With MS-B86bl, we obtain for Pd5Rh (P4/mmm) a density of states within about 0.2 eV of the Fermi level of 1.858 states/eV per atom.
Calculations on the (110) surface of RhRuNbSc (F-43m) (thickness t = 11.2 Å) with r2SCAN+D3(BJ)-ATM yield a density of states within about 0.2 eV of the Fermi level of 0.635 states/eV per atom.
With hybrid DFT (HSE06), we obtain for the (101) surface of RuBaP (P4/nmm) (thickness t = 14.9 Å) a density of states within about 0.2 eV of the Fermi level of 0.461 states/eV per atom.
Calculations on the (10-10) surface of In3AuSr3Ge2 (P-62m) (thickness t = 13.0 Å) with hybrid DFT (HSE06) yield a density of states within about 0.2 eV of the Fermi level of 0.335 states/eV per atom.